DFT results

When the reaction Hf(py)* + 4 F* → Hf vacancy + HfF4(py)(g) (py = pyridine) at a top Hf atom (originally bonded to already come out onto the surface, 6.3 Å from its site, and has 6 F) on fluorinated (-111) surface of monoclinic HfO2 with 18.3 F atoms per nm² (1.31 nm² cell of a rebuilt version of the surface) is calculated with RPBE//r2SCAN+rVV10 (remark: not checked against measurements; the surface has many rebuilt forms, and lower ones may exist; the surface is metastable, as it has a lower form), the desorption energy of the etch product is 0.15 eV. We ran PBEsol ΔSCF on r2SCAN+rVV10 geometries on an N atom (in C10H29N4Ta; bonded to H, 2 C and Ta; donating an H bond to O; one of 2 alike) of reacted Ta(NtBu)(NMe2)3 (turned into C10H29N4Ta (with H2 from the slab, on O)) on hydroxylated α-cristobalite SiO2(101) (single silanols, 4.9 OH/nm²) (adsorbate coverage of 0.61 per nm²) (remark: its lab check passed, but had no case like this; other products may be lower) and found that its core-level N 1s binding energy (from the vacuum level of the adsorbate-free surface, calibrated to one measured line) is 405.53 eV. We ran r²SCAN on a Ga atom (bonded to 4 O; 3.70 Å from the defect) at an O vacancy holding two H (charge 0; as two H on metals; the missing O was bonded to 1 In, 1 Ga and 1 Zn; nearest metals Ga at 2.0 Å, Zn at 2.2 Å, In at 2.2 Å, Ga at 3.0 Å and Zn at 3.7 Å) in low-density a-InGaZnO4 model with ρ = 4.75 g·cm⁻³ (remark: not checked against measurements; a learned potential made the glass; with the core hole its sign may differ) and found that its initial-state Ga 1s binding-energy shift (relative to its element's mean in the defect-free film) is -0.09 eV and its initial-state Ga 1s binding-energy shift (relative to the same atom without the defect) is 0.06 eV. We ran DD-RSH-CAM on the Hf_B defect in Al7BN8 [Cm] (ordered phase of the alloy) and found that its distance from the Hf atom to its nearest neighbour, N (charge +1) is 2.04 Å, its displacement of the Hf atom from the lattice site (charge +1) is 0.17 Å, its distance from the Hf atom to its nearest neighbour, N (charge 0) is 2.07 Å, its displacement of the Hf atom from the lattice site (charge 0) is 0.32 Å, its distance from the Hf atom to its nearest neighbour, N (charge -1) is 2.05 Å and its displacement of the Hf atom from the lattice site (charge -1) is 0.19 Å. We ran r2SCAN+rVV10 on Zr(OiPr)4 adsorbed on hydroxylated α-Al2O3(0001), with 15.3 bridging OH per nm² (molecular adsorbate, areal density 0.73 nm⁻²) and found that its net Bader charge on the adsorbate is 0.01 e and its vacuum level shift on adsorption is -0.16 eV. We ran PBE0-D3(BJ) on gaseous VHCl3 and found that its dipole moment is 0.69 D, its HOMO energy is -8.00 eV, its calculated HOMO-LUMO gap is 3.69 eV, its zero-point energy is 27.1 kJ/mol, its standard entropy at 298 K is 352 J/(mol K) and its harmonic wavenumber of the strongest infrared band is 506 cm-1. When a single Rh adatom on a 1-ML pseudomorphic Rh film on Ru(0001) is calculated with r2SCAN+rVV10 (remark: the added element's arrangement is assumed), the distance to the nearest Rh atom (at the easiest hop's saddle) is 2.43 Å, the height above the clean surface's outermost atom (at the easiest hop's saddle) is 1.96 Å, the Bader charge (at the easiest hop's saddle) is 0.02 e and the magnitude of its Hirshfeld spin moment (at the easiest hop's saddle) is 1.06 μB. When a C atom (in C2H5S; bonded to 3 H and C) of reacted EtSH (split into C2H5S (on Co) and H (on Co)) on pristine cobalt (0001) substrate (adsorbate coverage of 1.19 per nm²) is calculated with r2SCAN ΔSCF on r2SCAN+rVV10 geometries (remark: not checked against measurements; other products may be lower), the initial-state part of the C 1s shift (relative to C bonded to 3 H and C in gaseous EtSH, after adding the adsorbate-free surface's work function) is 1.04 eV. When solid Ru(C5F5)(C5H5) (C5F5 has SMILES Fc1c(F)c(F)[c-](F)c1F) (molecular crystal, space group P21/m, 2 formula units per primitive cell, hypothetical packing copied from the Fe analogue) is calculated with rev-vdW-DF2 (remark: this method missed its lab check on differences between like compounds; melting and decomposition are ignored; this method overstates metal-organics' vapor pressures, on average over tenfold; this functional's sublimation energies depend on the pseudopotentials), the log10 of the vapor pressure in Pa (0 °C) is -0.4, the log10 of the vapor pressure in Pa (25 °C) is 0.9, the log10 of the vapor pressure in Pa (50 °C) is 2.0, the log10 of the vapor pressure in Pa (100 °C) is 3.6 and the sublimation temperature at a vapor pressure of 1 Torr is 327 K. When the reaction Si-H* + SiHCl3 → Si-Cl* + SiH2Cl2 on Si(100)-(2×1), with one H on each dimer atom (1.18 nm² cell) is calculated with ωB97M-V//r2SCAN+rVV10 (remark: not checked against measurements), the reaction energy (from the separated reactants to the adsorbed products) is -0.31 eV, the reaction energy (from the separated reactants to the separated products) is 0.00 eV and the desorption energy of the gaseous product is 0.32 eV. When the P_Ge–V_Si pair in zinc-blende Si0.5Ge0.5 [F-43m] (chemically ordered alloy, most stable configuration at every charge state) is calculated with r²SCAN (remark: the spin is unsure; not checked against measurements), the relaxation volume (charge -1, Fermi level at the valence band top) is -17.1 Å³, the relaxation volume (charge -1, Fermi level at the conduction band bottom) is -14.3 Å³, the slope of the formation energy with tensile biaxial strain in the (001) plane (charge -1, Fermi level at the valence band top) is 117 meV/%, the slope of the formation energy with tensile strain under uniaxial stress along [110] (charge -1, Fermi level at the valence band top, minimum over orientations) is 16 meV/% and the slope of the formation energy with tensile strain under uniaxial stress along [110] (charge -1, Fermi level at the valence band top, maximum over orientations) is 97 meV/%. When interstitial H at the asymmetric 52.2° grain boundary (3 -4 0)/(2 -11 10) (Σ75) in bcc Mo (site ranked 66 of 210 from the most stable by a learned potential, 0.67 solute atoms per nm²) is calculated with GGA-PBEsol (remark: not checked against measurements), the segregation energy from its most stable site in bulk Mo (negative if bound) is -0.46 eV. When non-polar orthorhombic (Pbcn) HfO2 with Te on 12.5% of the cation sites (stress-free, one quasi-random Hf28Te4O64 cell) is calculated with r2SCAN+rVV10, the effective coordination number of Te is 4.9, the mean bond length of Te is 2.073 Å, the effective coordination number of Hf is 5.9, the mean bond length of Hf is 2.090 Å, the effective coordination number of O is 2.9 and the mean bond length of O is 2.089 Å. When the Ta_In defect in zinc-blende indium monophosphide [F-43m] (uncharged, 2 unpaired e⁻) is calculated with r2SCAN + T-matrix and Boltzmann transport (remark: this method missed its lab check; leaves out scattering by the defect's spin or reorientation), the lattice thermal conductivity at 300 K (1e17 defects/cm³) is 64.2 W/(m K), the lattice thermal conductivity at 300 K (1e18 defects/cm³) is 63.7 W/(m K), the lattice thermal conductivity at 300 K (1e19 defects/cm³) is 59.7 W/(m K), the lattice thermal conductivity at 300 K (1e20 defects/cm³) is 40.9 W/(m K) and the lattice thermal conductivity at 300 K (1e21 defects/cm³) is 17.3 W/(m K). We ran optB88-vdW//rev-vdW-DF2 on dissociation of adsorbed CH3OH into CH2OH* and H* on Si-terminated NbSi2(10-12) (remark: not checked against measurements) and found that its reaction energy (each species adsorbed separately) is -0.35 eV. When a free-standing (001) slab of polar orthorhombic (Pca21) ZrO2 with 12 cation layers (spontaneous polarization along c, positive termination takes up 1 OH⁻ and negative termination 1 H⁺, both per 27 Å²) is calculated with PBEsol on r2SCAN+rVV10 geometries (remark: not checked against measurements; rough, as the bare film leaves this phase), the energy change from the bare film (per pair of charges put on the faces, taking up H2O, negative if favorable) is -1.081 eV. When CH3N* on mixed Ru/Si-terminated RuSi(110) (CsCl structure) is calculated with optB88-vdW//rev-vdW-DF2 (remark: the same calculation in rev-vdW-DF2 missed its lab check), the formation energy (against CH4(g), NH3(g) and H2(g)) is 0.54 eV.